Relaxed structures from a DFT study of interstitial Pt in In4AsP3 (P-43m)

They can include metastable forms and reference structures, such as a clean host or a free molecule. Learned potentials proposed many of the starting structures, and made any amorphous part.

A periodic cell (As12In48P36Pt, charge +2), relaxed in r2SCAN+rVV10 with forces of up to 0.10 eV/Å left:
97
Lattice="5.9341 11.8683 5.9341 5.9341 5.9341 -11.8683 -5.9341 11.8683 -5.9341" pbc="T T T"
In 1.327 19.29 -16.258
P 0.057 14.874 -14.856
In 1.484 16.272 -13.279
In 4.285 19.202 -13.091
As 0.033 11.88 -11.896
P 3.02 14.832 -11.872
P -2.933 14.857 -11.882
As 0.012 17.854 -11.856
As 5.928 23.754 -11.86
P 2.93 20.83 -11.781
In 4.415 10.382 -10.395
In 1.535 13.364 -10.374
In -1.49 16.304 -10.365
In 4.457 16.292 -10.349
In 1.492 19.327 -10.295
In 4.455 22.264 -10.308
P 2.994 5.949 -8.913
P 5.897 8.95 -8.881
P -2.928 11.876 -8.935
P 2.978 11.862 -8.91
P 8.908 11.954 -8.885
P 0.035 14.843 -8.933
P 5.959 14.843 -8.903
P 2.999 17.814 -8.91
P 5.955 20.77 -8.899
P 2.991 23.776 -8.886
In 1.528 10.328 -7.466
In 7.487 10.367 -7.479
In 4.476 13.346 -7.476
In -1.451 13.358 -7.484
In 1.563 16.26 -7.479
In 7.47 22.234 -7.457
In 4.409 7.46 -7.435
In 7.456 16.304 -7.441
In 4.452 19.312 -7.436
In 1.535 22.258 -7.427
In 4.466 25.276 -7.445
As 0.032 5.93 -5.954
As 0.04 11.844 -5.97
As 5.991 11.868 -5.956
P 3.039 14.831 -5.985
As 0.1 17.86 -6.015
P 8.919 20.767 -5.956
P 2.981 8.906 -5.915
P -2.868 14.813 -5.916
P 8.929 14.867 -5.926
As 5.948 17.801 -5.937
P 2.998 20.782 -5.943
In -1.469 10.309 -4.483
In 4.471 10.377 -4.455
In 1.606 13.341 -4.512
In -1.481 16.54 -4.468
In 7.464 19.308 -4.45
In 1.531 7.421 -4.43
In 7.47 13.391 -4.438
In 4.452 16.286 -4.435
In 10.393 16.327 -4.431
In 1.557 19.332 -4.412
In 4.472 22.236 -4.446
Pt -1.874 13.905 -3.799
P -2.957 11.857 -3.063
P 0.102 14.872 -3.123
P 0.025 2.965 -2.988
P -2.94 5.929 -2.985
P 0.02 8.886 -2.986
P 3.014 11.873 -2.988
P 5.963 14.839 -2.977
P 2.961 17.76 -2.975
P 0.03 20.787 -2.982
P 5.952 20.75 -2.993
P 2.991 5.917 -2.947
P 5.944 8.939 -2.942
In 1.542 10.353 -1.573
In 1.506 4.402 -1.499
In -1.477 7.425 -1.53
In 4.421 7.47 -1.52
In 4.461 13.384 -1.525
In 7.471 16.3 -1.528
In 4.452 19.279 -1.539
In -1.476 19.367 -1.495
In 1.57 22.228 -1.543
In 1.506 16.292 -1.45
As 0.029 5.935 0.001
P 2.981 8.928 -0.013
As 0.072 11.84 0.003
As 5.956 11.889 -0.001
P 2.995 14.824 -0.004
P 2.991 20.74 -0.042
In 1.516 7.482 1.482
In 4.454 10.378 1.492
In 1.536 13.394 1.52
In 7.479 13.389 1.487
In 4.46 16.303 1.485
In 1.543 19.31 1.498
P 2.977 11.859 2.955
In 4.424 13.392 4.382
As 5.944 11.86 5.852

A periodic cell (As12In48P36Pt, charge +2), relaxed in r2SCAN+rVV10 with forces of up to 0.17 eV/Å left:
97
Lattice="5.9341 11.8683 5.9341 5.9341 5.9341 -11.8683 -5.9341 11.8683 -5.9341" pbc="T T T"
P 0.001 14.898 -14.832
In 1.525 16.34 -13.376
In 4.359 25.258 -13.398
In 4.423 13.418 -13.303
P -2.915 14.809 -11.893
As 0.016 17.822 -11.87
P 2.975 20.768 -11.948
P 3.037 8.83 -11.84
As -0.035 11.917 -11.774
P 2.947 14.864 -11.844
In -1.486 16.294 -10.381
In 4.458 16.308 -10.362
In 1.532 19.332 -10.384
In 4.294 22.234 -10.373
In 4.446 10.37 -10.349
In 1.531 13.401 -10.3
Pt 7.08 22.843 -9.638
P 5.943 20.773 -9.018
P 2.98 5.922 -8.883
P 0.022 8.888 -8.908
P 5.938 8.885 -8.916
P -2.955 11.887 -8.865
P 2.98 11.854 -8.896
P 5.951 14.822 -8.927
P 0.018 14.869 -8.885
P 3.009 17.846 -8.922
P 0.023 20.772 -8.928
P 2.94 23.768 -8.909
In 7.434 10.37 -7.492
In 4.453 13.368 -7.458
In 7.443 16.288 -7.474
In 1.489 22.239 -7.455
In 4.469 25.227 -7.488
In 4.435 7.447 -7.443
In 1.521 10.344 -7.44
In -1.483 13.403 -7.423
In 1.542 16.325 -7.444
In 4.378 19.33 -7.37
In 7.303 22.074 -7.117
P -2.883 8.933 -5.985
As 0.027 11.87 -5.951
As 5.948 11.855 -5.956
P 2.995 14.835 -5.967
As 0.026 17.819 -5.951
As 5.956 17.818 -5.965
P 2.97 8.888 -5.935
As -5.921 11.877 -5.937
P -2.95 14.858 -5.934
P 8.9 14.853 -5.934
P 2.961 20.824 -5.912
In 4.441 10.35 -4.455
In 1.544 13.369 -4.454
In 7.419 13.391 -4.459
In 4.443 16.286 -4.458
In 1.522 7.42 -4.431
In -1.462 10.377 -4.418
In -4.405 13.389 -4.448
In -1.471 16.307 -4.445
In 10.36 16.331 -4.442
In 1.509 19.311 -4.427
In 7.454 19.269 -4.401
In 4.412 22.236 -4.356
P -2.828 5.939 -3.07
P 0.052 2.935 -2.983
P 2.991 5.926 -2.983
P -0.002 8.867 -2.974
P 2.98 11.842 -2.998
P -2.948 11.873 -2.99
P 0.032 14.826 -3.006
P 5.936 14.832 -2.985
P 2.992 17.799 -3.004
P 0.016 20.751 -2.941
In 1.553 16.258 -1.558
In 1.531 4.428 -1.532
In 4.452 7.44 -1.539
In 1.531 10.335 -1.531
In 4.444 13.336 -1.544
In -1.468 13.37 -1.549
In 7.471 16.248 -1.522
In 4.463 19.261 -1.536
In 1.51 22.24 -1.504
As 0.006 5.911 -0.021
P 2.995 8.886 -0.023
As 0.014 11.843 -0.045
As 5.949 11.865 0.002
P 3.004 14.802 -0.046
As 0.062 17.796 -0.047
As 5.984 17.783 -0.033
In 1.545 13.325 1.447
In 4.519 16.219 1.441
In 1.493 19.51 1.434
In 1.518 7.436 1.464
In 4.45 10.335 1.492
In 7.49 13.358 1.481
P 2.973 5.931 2.93
P 2.981 11.844 2.94
In 4.459 13.342 4.368

A periodic cell (As6In24P18Pt, charge +1, atomic moments summing to 0.6 μB), relaxed in r2SCAN+rVV10 with forces of up to 0.17 eV/Å left:
49
Lattice="-5.9341 -5.9341 5.9341 -5.9341 5.9341 5.9341 -5.9341 0 -11.8683" pbc="T T T"
In -7.473 1.507 -7.486
P -8.962 -3.028 -5.997
As -5.944 -0.009 -5.998
P -8.945 2.956 -5.994
In -7.413 -1.716 -4.528
In -10.457 1.522 -4.515
In -10.398 -4.464 -4.445
Pt -7.045 0.851 -3.704
P -9.044 -0.035 -3.066
P -11.881 -2.983 -3.002
P -11.916 2.966 -2.999
P -2.949 -0.026 -2.944
In -13.409 1.476 -1.575
In -10.346 4.387 -1.586
In -10.383 -1.583 -1.494
In -4.477 -1.508 -1.549
In -7.388 1.61 -1.221
As -11.893 -0.019 -0.067
P -8.857 -3 -0.047
As -5.913 -0.052 0.07
P -8.99 2.995 0.066
In -13.415 -1.516 1.426
In -10.233 -4.47 1.475
In -7.451 -1.56 1.529
In -10.402 1.414 1.505
In -4.42 1.475 1.549
In -7.439 4.416 1.531
P -11.885 -2.988 2.859
P -8.943 -0.074 2.949
P -14.843 -0.023 2.921
P -5.942 -3.021 2.955
P -2.969 -0.041 2.963
P -11.864 2.891 2.959
P -5.97 2.92 2.954
In -7.421 -4.459 4.442
In -4.465 -1.517 4.391
In -13.371 1.434 4.396
In -7.511 1.48 4.394
In -4.461 4.407 4.375
In -10.344 -1.6 4.451
P -8.9 -3.037 5.947
As -11.883 -0.072 5.902
As -5.996 -0.027 5.876
P -8.956 2.951 5.89
As -5.943 5.883 5.924
In -7.459 -1.524 7.417
In -10.385 1.473 7.395
In -7.492 4.401 7.395
P -8.934 -0.029 8.851

A periodic cell (As6In24P18Pt, charge +1, atomic moments summing to 0.6 μB), relaxed in r2SCAN+rVV10 with forces of up to 0.19 eV/Å left:
49
Lattice="-5.9341 -5.9341 5.9341 -5.9341 5.9341 5.9341 -5.9341 0 -11.8683" pbc="T T T"
As -5.972 0.003 -11.811
In -7.483 -1.506 -10.314
Pt -9.954 -3.586 -7.77
In -7.421 1.608 -7.413
As -5.924 0.063 -5.948
P -8.904 3.02 -5.917
P -8.847 -3.066 -5.812
In -13.382 -1.516 -4.402
In -7.429 -1.4 -4.432
In -10.334 1.581 -4.395
In -10.389 -4.462 -4.336
P -5.981 -2.942 -2.98
P -8.903 0.047 -2.95
P -3.014 0.006 -2.969
P -11.851 3.019 -2.95
P -11.839 -2.91 -2.937
P -14.851 0.023 -2.936
In -7.446 -4.395 -1.484
In -16.324 -1.472 -1.473
In -10.313 -1.481 -1.481
In -4.488 -1.476 -1.53
In -13.23 1.488 -1.504
In -7.448 1.55 -1.487
In -10.356 4.447 -1.466
P -8.867 -2.931 0.043
As -5.922 0.057 0.008
P -8.909 2.988 0.024
As -11.838 -0.025 0.051
In -10.359 -4.381 1.517
In -13.393 -1.483 1.55
In -7.423 -1.412 1.524
In -10.37 1.548 1.527
In -4.442 1.622 1.471
In -7.466 4.457 1.529
P -6.01 -3.08 2.934
P -2.921 0.165 2.912
P -11.873 -2.947 2.975
P -14.832 0.003 3.028
P -8.903 0.055 2.988
P -5.94 3.018 2.974
In -10.363 -1.478 4.398
In -4.508 -1.079 4.374
In -7.473 1.601 4.421
In -7.511 -4.47 4.468
P -8.899 -2.906 5.911
As -11.89 -0.021 5.915
P -8.93 3.043 5.912
As -6.02 0.128 6.021
In -10.341 1.5 7.315

A periodic cell (As6In24P18Pt), relaxed in r2SCAN+rVV10 with forces of up to 0.11 eV/Å left:
49
Lattice="-5.9341 -5.9341 5.9341 -5.9341 5.9341 5.9341 -5.9341 0 -11.8683" pbc="T T T"
P -8.857 -0.02 -8.867
In -10.339 -1.521 -7.432
In -7.391 1.505 -7.398
P -8.908 -3.01 -5.932
As -5.943 -0.12 -5.95
P -8.918 2.941 -5.95
In -10.368 1.475 -4.462
In -10.374 -4.461 -4.441
In -7.441 -1.586 -4.414
In -4.341 1.17 -4.376
In -13.369 4.406 -4.414
P -11.874 -2.997 -2.99
P -8.894 -0.02 -3.013
P -11.866 2.914 -2.989
P -2.867 -0.131 -2.879
P -5.935 2.937 -2.897
In -10.371 -1.503 -1.592
In -4.437 -1.571 -1.453
In -7.465 1.444 -1.514
In -13.413 1.489 -1.548
In -10.361 4.339 -1.519
P -8.817 -2.956 -0.023
As -11.885 0.041 -0.01
As -5.906 -0.001 0.009
P -8.885 2.926 0.005
Pt -10.855 -2.326 1.011
In -13.452 -1.522 1.508
In -7.405 -1.515 1.516
In -10.345 1.486 1.523
In -4.378 1.466 1.525
In -7.387 4.353 1.496
P -5.911 -2.979 2.983
P -14.877 -0.032 2.974
P -8.892 -0.026 2.984
P -11.86 2.926 2.991
P -5.909 2.904 2.968
In -7.413 -4.421 4.446
In -13.391 1.444 4.405
In -7.444 1.482 4.434
In -4.439 4.391 4.415
In -10.365 -1.527 4.452
P -8.894 -2.991 5.941
As -5.938 -0.038 5.927
As -5.933 5.895 5.928
As -11.87 -0.008 5.951
P -8.889 2.927 5.969
In -7.442 -1.537 7.434
In -10.364 1.482 7.46
P -8.913 -0.049 8.892

A periodic cell (As6In24P18Pt), relaxed in r2SCAN+rVV10 with forces of up to 0.21 eV/Å left:
49
Lattice="-5.9341 -5.9341 5.9341 -5.9341 5.9341 5.9341 -5.9341 0 -11.8683" pbc="T T T"
In -7.447 -1.51 -10.341
P -8.906 0.002 -8.893
In -10.383 -1.467 -7.407
In -7.429 1.501 -7.445
P -8.923 -2.964 -5.928
As -5.958 -0.042 -5.948
P -8.9 2.95 -5.945
As -11.848 5.895 -5.916
In -10.357 -4.441 -4.42
In -13.357 -1.507 -4.402
In -7.47 -1.512 -4.418
In -10.363 1.514 -4.424
In -4.531 1.492 -4.433
P -11.852 -2.975 -2.961
P -5.952 -2.955 -2.971
P -8.918 0 -2.96
P -2.953 -0.006 -2.968
P -11.873 2.959 -2.959
P -14.818 -0.015 -2.948
In -7.446 -4.44 -1.529
In -10.407 -1.465 -1.482
In -4.413 -1.539 -1.519
In -13.389 1.52 -1.496
In -7.472 1.538 -1.53
In -10.356 4.414 -1.513
P -8.922 -2.985 -0.066
As -5.865 0.078 -0.083
As -11.891 0.029 0.03
P -8.899 2.978 0.006
In -13.401 -1.509 1.491
In -7.403 -1.24 1.478
In -10.371 1.547 1.509
In -4.408 1.526 1.525
In -7.429 4.449 1.493
Pt -7.84 -3.759 1.891
P -5.867 -2.985 2.977
P -11.898 -2.948 2.954
P -14.841 -0.02 2.959
P -8.92 0.083 2.998
P -5.939 2.972 2.957
In -10.331 -1.532 4.389
In -7.441 1.56 4.45
In -4.424 4.409 4.415
In -7.431 -4.43 4.537
As -11.84 -0.011 5.899
P -8.898 -2.938 5.966
As -5.959 0.026 5.951
P -8.903 2.977 5.961
In -10.344 1.478 7.45

A periodic cell (As6In24P18Pt, charge +2), relaxed in r2SCAN+rVV10 with forces of up to 0.18 eV/Å left:
49
Lattice="-5.9341 -5.9341 5.9341 -5.9341 5.9341 5.9341 -5.9341 0 -11.8683" pbc="T T T"
In -7.489 1.451 -7.438
P -8.941 2.929 -5.977
P -8.831 -2.959 -5.871
As -11.852 -0.059 -5.923
As -5.928 0.025 -5.945
In -10.651 -4.312 -4.526
In -10.336 1.454 -4.459
In -7.359 -1.469 -4.374
P -8.858 0.031 -2.973
P -2.976 -0.015 -3.005
P -11.816 2.95 -3.011
P -11.951 -2.931 -2.909
P -5.887 -2.937 -2.924
P -5.871 2.929 -2.925
In -13.452 1.562 -1.705
In -10.34 -1.469 -1.585
In -7.41 -4.353 -1.459
In -16.293 -1.475 -1.505
In -4.389 -1.48 -1.482
In -7.42 1.501 -1.463
In -10.404 4.428 -1.501
P -8.94 -2.907 -0.008
As -5.914 -0.004 0.02
As -0.086 -0.026 -0.046
P -8.88 3.004 -0.027
As -11.809 0.016 0.094
Pt -13.984 0.877 0.978
In -10.329 -4.427 1.482
In -13.351 -1.752 1.506
In -7.437 -1.493 1.504
In -4.432 1.501 1.531
In -7.415 4.417 1.521
In -10.279 1.573 1.572
P -5.978 -3.033 2.928
P -2.971 -0.059 2.967
P -14.753 0.016 2.99
P -8.856 0.016 2.979
P -5.913 2.972 2.984
In -4.518 -1.551 4.335
In -7.519 -4.434 4.395
In -10.335 -1.461 4.43
In -7.392 1.502 4.44
P -8.932 -2.978 5.924
As -11.893 -0.009 5.917
P -8.887 2.944 5.922
In -7.485 -1.519 7.409
In -10.388 1.506 7.377
In -7.464 4.385 7.439
P -8.952 -0.008 8.839

A periodic cell (As6In24P18Pt, charge +1, atomic moments summing to 0.6 μB), relaxed in r2SCAN+rVV10 with forces of up to 0.25 eV/Å left:
49
Lattice="-5.9341 -5.9341 5.9341 -5.9341 5.9341 5.9341 -5.9341 0 -11.8683" pbc="T T T"
In -7.477 1.458 -7.438
P -8.925 2.929 -5.961
P -8.868 -2.93 -5.91
As -11.85 -0.042 -5.937
As -5.92 0.013 -5.948
In -10.618 -4.347 -4.468
In -7.391 -1.479 -4.403
In -10.346 1.466 -4.448
P -8.867 0.023 -2.97
P -2.976 -0.014 -2.999
P -11.835 2.963 -3.013
P -11.95 -2.923 -2.917
P -5.908 -2.946 -2.941
P -5.884 2.933 -2.933
In -13.395 1.528 -1.659
In -10.331 -1.497 -1.566
In -7.425 -4.389 -1.478
In -16.277 -1.471 -1.491
In -4.404 -1.493 -1.495
In -7.425 1.504 -1.474
In -10.387 4.407 -1.505
P -8.916 -2.929 -0.003
As -11.797 0.004 0.045
As -5.914 0 0.015
As -0.077 -0.018 -0.038
P -8.883 2.988 -0.009
Pt -14.015 0.903 0.967
In -10.338 -4.427 1.485
In -13.341 -1.697 1.504
In -7.44 -1.489 1.503
In -4.431 1.512 1.526
In -7.418 4.419 1.517
In -10.308 1.547 1.551
P -5.969 -3.009 2.933
P -14.797 0.007 3.002
P -8.866 0.014 2.981
P -2.979 -0.037 2.963
P -5.911 2.982 2.989
In -7.498 -4.432 4.392
In -4.48 -1.556 4.363
In -10.342 -1.473 4.427
In -7.401 1.508 4.437
P -8.922 -2.978 5.92
As -11.881 -0.008 5.923
P -8.896 2.947 5.923
In -7.479 -1.505 7.403
In -10.383 1.505 7.397
In -7.471 4.402 7.432
P -8.934 -0.002 8.85

A periodic cell (As6In24P18Pt, charge +3, atomic moments summing to 0.6 μB), relaxed in r2SCAN+rVV10:
49
Lattice="-5.9341 -5.9341 5.9341 -5.9341 5.9341 5.9341 -5.9341 0 -11.8683" pbc="T T T"
In -7.506 1.457 -7.485
P -8.983 -3.028 -6.036
As -5.884 0.006 -6.028
P -8.915 2.895 -5.953
In -7.534 -1.479 -4.745
In -10.395 -4.424 -4.451
In -10.48 1.479 -4.534
In -4.495 1.467 -4.397
In -13.346 4.415 -4.435
P -11.974 -3.022 -3.041
P -2.939 0.031 -3.008
P -11.886 2.895 -2.97
P -5.922 -2.9 -2.864
P -8.832 -0.041 -2.895
Pt -7.917 -2.066 -2.058
In -10.656 -1.519 -1.572
In -13.43 1.453 -1.577
In -10.364 4.33 -1.551
In -7.389 1.546 -1.453
In -4.333 -1.434 -1.439
P -8.825 -2.916 -0.05
As -11.95 0.014 0.03
As -5.897 0.029 0.036
P -8.899 2.985 0.014
In -13.422 -1.59 1.48
In -7.412 -1.448 1.549
In -10.343 1.483 1.456
In -4.407 1.527 1.532
In -7.428 4.408 1.538
P -11.873 -2.952 2.946
P -5.97 -2.987 2.937
P -14.92 -0.089 2.882
P -2.978 -0.047 2.932
P -8.933 0.025 2.976
P -5.935 2.951 2.975
In -4.464 -1.524 4.341
In -7.426 -4.433 4.432
In -10.342 -1.532 4.401
In -13.436 1.176 4.418
In -7.433 1.507 4.425
In -4.45 4.407 4.43
P -8.927 -3.004 5.894
As -5.978 -0.092 5.89
P -8.866 2.963 5.935
As -5.936 5.917 5.923
As -11.814 -0.043 5.962
In -7.535 -1.524 7.392
In -10.352 1.551 7.432
P -8.956 -0.034 8.865

A periodic cell (As12In48P36Pt, charge +2), relaxed in r2SCAN+rVV10 with forces of up to 0.13 eV/Å left:
97
Lattice="5.9341 11.8683 5.9341 5.9341 5.9341 -11.8683 -5.9341 11.8683 -5.9341" pbc="T T T"
In 1.338 19.313 -16.291
P 0.042 14.849 -14.852
In 1.499 16.302 -13.341
In 4.361 19.26 -13.114
P 2.991 8.901 -11.885
As 0.039 11.878 -11.887
P -2.936 14.851 -11.883
P 3.021 14.854 -11.891
As 0.021 17.834 -11.861
As 5.919 23.755 -11.857
P 2.934 20.822 -11.783
In 4.415 10.374 -10.375
In 1.545 13.38 -10.389
In -1.48 16.294 -10.372
In 4.447 16.306 -10.348
In 1.49 19.322 -10.303
In 4.449 22.262 -10.306
P 2.99 5.942 -8.913
P 5.905 8.934 -8.877
P -2.928 11.865 -8.94
P 2.989 11.876 -8.913
P 8.889 11.955 -8.878
P 0.042 14.837 -8.936
P 5.957 14.861 -8.903
P 2.991 17.815 -8.906
P 5.952 20.772 -8.895
P 2.981 23.765 -8.88
In 1.541 10.332 -7.471
In 7.483 10.357 -7.467
In -1.444 13.352 -7.501
In 4.477 13.359 -7.467
In 1.557 16.265 -7.473
In 4.417 7.436 -7.428
In 7.463 16.306 -7.43
In 4.448 19.311 -7.435
In 1.531 22.247 -7.425
In 7.467 22.233 -7.45
In 4.462 25.262 -7.438
As 0.054 11.848 -5.97
As 5.981 11.865 -5.956
P 3.034 14.836 -5.981
As 0.073 17.843 -6.005
P 2.987 8.895 -5.925
P -2.896 14.782 -5.934
P 8.918 14.857 -5.921
As 5.952 17.807 -5.939
P 2.995 20.779 -5.941
In -1.449 10.305 -4.489
In 4.467 10.365 -4.456
In 1.603 13.358 -4.497
In -1.515 16.546 -4.471
In 4.475 22.228 -4.453
In 1.53 7.413 -4.44
In 7.462 13.376 -4.43
In 4.455 16.291 -4.438
In 10.379 16.302 -4.415
In 1.544 19.331 -4.427
In 7.467 19.305 -4.446
Pt -1.902 13.916 -3.829
P -2.925 11.845 -3.061
P 0.093 14.847 -3.073
P 0.033 2.956 -2.974
P -2.94 5.931 -2.982
P 2.999 5.911 -2.954
P 0.035 8.877 -2.986
P 3.019 11.871 -2.993
P 5.957 14.84 -2.982
P 2.965 17.775 -2.988
P 0.023 20.787 -2.987
P 5.961 20.754 -2.993
P 5.939 8.931 -2.946
In 1.547 10.361 -1.574
In 1.486 4.453 -1.503
In -1.481 7.436 -1.527
In 4.423 7.473 -1.523
In 4.458 13.384 -1.522
In 1.513 16.331 -1.452
In 7.469 16.291 -1.527
In 4.455 19.283 -1.545
In -1.479 19.371 -1.494
In 1.57 22.224 -1.547
As 0.007 23.699 -0.06
As 0.019 5.945 0.019
P 2.983 8.929 -0.015
As 0.082 11.838 0.009
As 5.956 11.891 -0.001
P 2.988 14.825 -0.008
As 5.961 17.791 -0.024
P 2.995 20.739 -0.044
In 1.508 7.504 1.491
In 4.45 10.383 1.493
In 1.538 13.4 1.531
In 7.481 13.387 1.488
In 4.457 16.306 1.496
In 1.543 19.314 1.495
P 2.986 11.867 2.962
In 4.435 13.389 4.407

A periodic cell (As12In48P36Pt), relaxed in r2SCAN+rVV10:
97
Lattice="5.9341 11.8683 5.9341 5.9341 5.9341 -11.8683 -5.9341 11.8683 -5.9341" pbc="T T T"
In 1.492 16.261 -13.378
As 0.005 11.871 -11.871
P 2.975 14.828 -11.871
As -0.009 17.79 -11.891
P 2.961 20.78 -11.834
In 4.403 10.355 -10.381
In 1.51 13.372 -10.367
In -1.509 16.293 -10.368
In 1.487 19.288 -10.38
In 4.423 22.234 -10.351
In 4.424 16.277 -10.348
P 5.884 8.881 -8.921
P 2.969 11.866 -8.905
P 8.902 11.9 -8.892
P 0.004 14.837 -8.912
P 5.944 14.826 -8.902
P 2.97 17.804 -8.915
P 0.005 20.769 -8.915
P 5.941 20.775 -8.898
P 2.968 23.746 -8.891
P 5.925 26.69 -8.909
In 1.508 10.357 -7.453
In -1.505 13.358 -7.481
In 4.42 13.385 -7.453
In 1.52 16.29 -7.458
In 4.43 19.307 -7.452
In 1.506 22.228 -7.45
In 4.399 7.426 -7.447
In 7.291 10.373 -7.435
In 7.445 16.291 -7.441
In 7.443 22.232 -7.444
In 4.423 25.245 -7.435
As -0.018 11.851 -5.955
P -2.979 14.815 -5.998
As 0.047 17.85 -5.975
As 0.005 5.937 -5.934
P 2.966 8.904 -5.938
As -5.9 11.894 -5.905
As 5.905 11.909 -5.901
P 2.964 14.835 -5.941
P 8.911 14.851 -5.925
As 5.926 17.794 -5.946
P 2.97 20.766 -5.947
P 8.894 20.756 -5.948
In -1.488 16.312 -4.603
In 1.501 13.344 -4.466
In 1.512 7.44 -4.432
In -1.504 10.325 -4.447
In 4.421 10.357 -4.422
In -4.382 13.408 -4.392
In 7.46 13.393 -4.417
In 4.423 16.294 -4.433
In 10.374 16.311 -4.428
In 1.524 19.329 -4.408
In 7.434 19.3 -4.441
In 4.432 22.223 -4.444
P -2.964 5.933 -2.97
P 2.972 5.933 -2.973
P 0.006 8.893 -2.967
P -2.979 11.8 -2.986
P 2.963 11.868 -2.971
P 0.065 14.833 -2.98
P 5.926 14.833 -2.969
P 2.983 17.811 -2.969
P 8.884 17.792 -2.974
P 0.011 20.784 -2.959
P 5.94 20.768 -2.981
P 2.965 23.724 -2.991
Pt -1.976 15.733 -2.04
In 1.494 4.422 -1.54
In -1.504 7.433 -1.511
In 4.424 7.454 -1.525
In 1.526 10.344 -1.517
In -1.479 13.186 -1.493
In 4.422 13.373 -1.509
In 1.528 16.297 -1.511
In 7.43 16.29 -1.508
In -1.504 19.324 -1.505
In 4.441 19.311 -1.516
In 1.511 22.244 -1.498
As -0.004 5.914 -0.012
P 2.974 8.891 0.002
As 0.054 11.823 0.048
As 5.928 11.859 -0.012
P 2.98 14.839 0.007
P 8.895 14.835 0
As 0.007 17.802 0.001
P 2.966 20.755 -0.016
In 1.494 7.427 1.486
In 4.432 10.357 1.507
In 1.529 13.395 1.525
In 7.435 13.366 1.494
In 4.432 16.298 1.507
In 1.507 19.304 1.501
P 2.976 11.863 2.972
P 5.926 14.821 2.955
In 4.442 13.36 4.437

A periodic cell (As12In48P36Pt, charge +1, atomic moments summing to 0.6 μB), relaxed in r2SCAN+rVV10:
97
Lattice="5.9341 11.8683 5.9341 5.9341 5.9341 -11.8683 -5.9341 11.8683 -5.9341" pbc="T T T"
P 2.929 17.732 -14.869
In 1.479 16.244 -13.386
In 4.377 19.094 -13.338
As 0.003 11.874 -11.873
P 2.972 14.831 -11.875
As -0.026 17.783 -11.913
P 2.946 20.821 -11.832
In 4.383 10.359 -10.386
In 7.404 13.346 -10.363
In 1.504 13.379 -10.37
In -1.521 16.294 -10.368
In 4.431 16.278 -10.365
In 1.464 19.24 -10.376
In 4.436 22.258 -10.33
P 5.868 8.872 -8.936
P 2.959 11.875 -8.906
P -0.001 14.843 -8.915
P 5.932 14.829 -8.891
P 2.979 17.796 -8.917
P 0.013 20.778 -8.934
P 5.935 20.778 -8.895
P 2.964 23.751 -8.885
P 5.913 26.685 -8.915
In 4.373 7.423 -7.459
In 1.502 10.364 -7.455
In -1.514 13.358 -7.496
In 1.513 16.287 -7.457
In 7.239 10.329 -7.412
In 4.388 13.398 -7.445
In 7.443 16.302 -7.445
In 4.427 19.31 -7.449
In 1.508 22.228 -7.448
In 7.442 22.239 -7.444
In 4.42 25.251 -7.427
As -0.038 11.851 -5.958
P -2.994 14.809 -6.011
As 0.056 17.878 -5.98
P 8.882 20.756 -5.952
As 0.005 5.94 -5.936
P 2.961 8.911 -5.944
As -5.917 11.889 -5.924
As 5.909 11.94 -5.909
P 2.928 14.834 -5.907
P 8.91 14.858 -5.934
As 5.919 17.793 -5.947
P 2.97 20.77 -5.949
In -1.483 16.301 -4.66
In 1.51 7.445 -4.436
In -1.509 10.317 -4.447
In 4.425 10.363 -4.442
In 1.479 13.304 -4.437
In -4.405 13.401 -4.415
In 7.475 13.404 -4.413
In 4.422 16.292 -4.431
In 10.371 16.314 -4.43
In 1.533 19.342 -4.395
In 7.424 19.303 -4.442
In 4.432 22.226 -4.446
P -2.962 5.935 -2.967
P 2.968 5.94 -2.976
P 0.003 8.893 -2.967
P 2.967 11.853 -2.958
P 5.926 14.832 -2.972
P 0.044 14.908 -2.993
P 2.997 17.824 -2.971
P 8.872 17.787 -2.984
P 0.013 20.797 -2.963
P 5.938 20.775 -2.982
P 2.96 23.723 -3
P -2.915 17.811 -2.948
Pt -1.987 15.736 -2.043
In 1.484 4.424 -1.554
In -1.505 7.435 -1.509
In 4.417 7.464 -1.536
In 1.521 10.328 -1.509
In 4.427 13.374 -1.511
In 1.552 16.33 -1.502
In 7.426 16.29 -1.51
In -1.479 19.349 -1.491
In 4.449 19.323 -1.509
In 1.516 22.25 -1.498
As -0.009 5.905 -0.011
P 2.968 8.877 0.023
As 0.055 11.851 0.033
As 5.926 11.858 -0.015
P 2.981 14.843 -0.004
P 8.888 14.838 -0.001
As 0.014 17.81 0.008
P 2.96 20.756 -0.015
In 4.426 10.366 1.507
In 1.53 13.415 1.524
In 7.43 13.368 1.491
In 4.43 16.306 1.502
In 1.513 19.308 1.511
P 5.918 14.823 2.946
P 2.968 11.87 2.964
In 4.431 13.37 4.428
